First-principles data

Task: estimate the DFT-PBEsol result for Zn substituting for Ga in V2RhGa [I4/mmm] (1 in 8).
Answer: density of electronic states g(E) within roughly 0.4 eV on either side of the Fermi level 0.786 states/eV per atom

Q: What does DFT-HSE06 give for Zr substituting for Pd in B2 PdAl [Pm-3m] (1 in 16)?
A: The density of electronic states g(E) within roughly 0.4 eV on either side of the Fermi level is 0.328 states/eV per atom.

Q: What does DFT (LDA) give for substitutional Nb on the W site in Ta3W2 [I4/mmm] (1 in 10)?
A: The density of electronic states g(E) within roughly 0.4 eV on either side of the Fermi level is 0.956 states/eV per atom.

Q: What does DFT (LDA) give for Ba5O14V5 [P-3m1]?
A: The density of electronic states g(E) within roughly 0.4 eV on either side of the Fermi level is 0.430 states/eV per atom, the spin polarisation near the Fermi level is 30.68 % and the maximum spin magnetic moment on a single atom is 1.581 Bohr magnetons.

Task: estimate the DFT-HSE06 result for a neutral Co antisite on the Si site (site 2 of 3) in Co3Si5Zr2 [C2/c] (40-atom cell).
Answer: density of electronic states g(E) within roughly 0.4 eV on either side of the Fermi level 0.237 states/eV per atom, spin polarisation near the Fermi level -4.04 %, total spin magnetic moment of the cell 4.981 Bohr magnetons and maximum spin magnetic moment on a single atom 1.907 Bohr magnetons

Task: estimate the vdW-DF-C09 result for Lu4PdAuCu2 [Pm].
Answer: density of electronic states g(E) within roughly 0.4 eV on either side of the Fermi level 0.658 states/eV per atom

Task: estimate the MS2 result for GaRu4SiV2 [P4_2/mmc].
Answer: density of electronic states g(E) within roughly 0.4 eV on either side of the Fermi level 0.497 states/eV per atom, spin polarisation near the Fermi level 26.99 % and maximum spin magnetic moment on a single atom 0.408 Bohr magnetons

Q: What does DFT-HSE06 give for a neutral La monovacancy (16-fold site) in Ag2La3Pt7 [C2/m] (36-atom cell)?
A: The density of electronic states g(E) within roughly 0.4 eV on either side of the Fermi level is 0.416 states/eV per atom.

Q: What does rMS-RPBEl give for substitutional Cd on the Nb site (12-fold site) in Nb5Te4 [I4/m] (1 in 15)?
A: The density of electronic states g(E) within roughly 0.4 eV on either side of the Fermi level is 0.664 states/eV per atom.

Q: What does WC give for Zr substituting for Hf in Hf4AlP [I422] (1 in 16)?
A: The density of electronic states g(E) within roughly 0.4 eV on either side of the Fermi level is 0.514 states/eV per atom.

Q: What does DFT-PBEsol give for NbSiZr [Pnma]?
A: The density of electronic states g(E) within roughly 0.4 eV on either side of the Fermi level is 0.592 states/eV per atom.

Task: estimate the SCAN result for substitutional Br on the S site (3-fold site) in GaS8Ti4 [F-43m] (12.5% Br).
Answer: density of electronic states g(E) within roughly 0.4 eV on either side of the Fermi level 0.665 states/eV per atom

Task: estimate the DFT-HSE06 result for substitutional As on the Si site in Au3BaSi [P2_1/m] (1 in 6).
Answer: density of electronic states g(E) within roughly 0.4 eV on either side of the Fermi level 0.315 states/eV per atom

Q: What does r2SCAN+rVV10 give for substitutional Rh on the Ir site in Ca2InIrN [P4/mmm] (1 in 6)?
A: The density of electronic states g(E) within roughly 0.4 eV on either side of the Fermi level is 0.427 states/eV per atom.

Task: estimate the DFT-r2SCAN result for substitutional vanadium on the Nb site (12-fold site) in Be2Nb3 [P4/mbm] (1 in 18).
Answer: density of electronic states g(E) within roughly 0.4 eV on either side of the Fermi level 0.913 states/eV per atom

Q: What does DFT-HSE06 give for a neutral C interstitial in Zr3Ir2RhAl3 [P31m] (27-atom cell)?
A: The density of electronic states g(E) within roughly 0.4 eV on either side of the Fermi level is 0.424 states/eV per atom.

Task: estimate the N12 result for GeMoSi [Fmm2].
Answer: density of electronic states g(E) within roughly 0.4 eV on either side of the Fermi level 0.179 states/eV per atom

Q: What does r2SCAN+SOC give for substitutional Te on the Se site (site 1 of 3) in SbSc6Se5 [C2/m] (1 in 20)?
A: The density of electronic states g(E) within roughly 0.4 eV on either side of the Fermi level is 0.585 states/eV per atom.

Q: What does rMS-RPBEl give for a neutral B interstitial in Pt2NiCu9 [Cmmm] (24-atom cell)?
A: The density of electronic states g(E) within roughly 0.4 eV on either side of the Fermi level is 0.360 states/eV per atom.

Q: What does PBEsol+SOC give for a neutral Mg antisite on the Bi site in AuBi2Mg6 [P-62m] (27-atom cell)?
A: The density of electronic states g(E) within roughly 0.4 eV on either side of the Fermi level is 0.312 states/eV per atom.

Q: What does r2SCAN+SOC give for Ir10La6Pd2Sb9Sc3 [C222] (close pair)?
A: The density of electronic states g(E) within roughly 0.4 eV on either side of the Fermi level is 0.609 states/eV per atom.

Q: What does DFT-HSE06 give for substitutional Mn on the Zr site (site 1 of 2) in C4NbZr3 [Cmmm] (1 in 12)?
A: The density of electronic states g(E) within roughly 0.4 eV on either side of the Fermi level is 0.202 states/eV per atom, the spin polarisation near the Fermi level is 19.83 %, the total spin magnetic moment of the cell is 3.774 Bohr magnetons and the maximum spin magnetic moment on a single atom is 3.825 Bohr magnetons.

Task: estimate the OFR2 result for LaMgSb2 [P4/nmm].
Answer: density of electronic states g(E) within roughly 0.4 eV on either side of the Fermi level 0.455 states/eV per atom

Task: estimate the OFR2 result for substitutional In on the Al site in Al2BRh6 [Fm-3m] (1 in 8).
Answer: density of electronic states g(E) within roughly 0.4 eV on either side of the Fermi level 0.755 states/eV per atom

Task: estimate the DFT-PBEsol result for a neutral Ge antisite on the Si site (site 3 of 5) in C2Ge5Si5Sn2 [P1] (28-atom cell).
Answer: density of electronic states g(E) within roughly 0.4 eV on either side of the Fermi level 0.145 states/eV per atom

Q: What does DFT-HSE06 give for a neutral Rh monovacancy (4-fold site) in CaGe2Rh2 [P4/nmm] (30-atom cell)?
A: The density of electronic states g(E) within roughly 0.4 eV on either side of the Fermi level is 0.350 states/eV per atom.

Task: estimate the r2SCAN-L result for substitutional As on the P site (6-fold site) in Mo2P3 [P-6m2] (1 in 21).
Answer: density of electronic states g(E) within roughly 0.4 eV on either side of the Fermi level 0.221 states/eV per atom

Task: estimate the DFT-PBEsol result for substitutional Rh on the Pt site in Pt3V [Pm-3m] (1 in 24).
Answer: density of electronic states g(E) within roughly 0.4 eV on either side of the Fermi level 1.016 states/eV per atom, spin polarisation near the Fermi level 64.56 %, total spin magnetic moment of the cell 9.366 Bohr magnetons and maximum spin magnetic moment on a single atom 1.422 Bohr magnetons

Task: estimate the DFT-PBEsol result for CuSr2 [Pnma].
Answer: density of electronic states g(E) within roughly 0.4 eV on either side of the Fermi level 0.841 states/eV per atom

Task: estimate the DFT (LDA) result for substitutional Pb on the In site (site 1 of 2) in In3O2Y9 [P-3m1] (1 in 6).
Answer: density of electronic states g(E) within roughly 0.4 eV on either side of the Fermi level 0.813 states/eV per atom

Q: What does TM give for Hf12TiAl3 [P4/mmm]?
A: The density of electronic states g(E) within roughly 0.4 eV on either side of the Fermi level is 1.005 states/eV per atom.

Task: estimate the optB88-vdW result for Au substituting for Cu in MgCu2In [P63/mmc] (1 in 12).
Answer: density of electronic states g(E) within roughly 0.4 eV on either side of the Fermi level 0.282 states/eV per atom